Simulation summary

HSE06 on r2SCAN geometries run on amorphous InGaZnO4, O atom (bonded to 1 In, 1 Ga and 1 Zn at 1.80 to 2.02 Å), defect-free, quenched sample 3 (remark: such values missed their lab check; a learned potential made the glass) finished: ¹⁷O C_Q = 5.44 MHz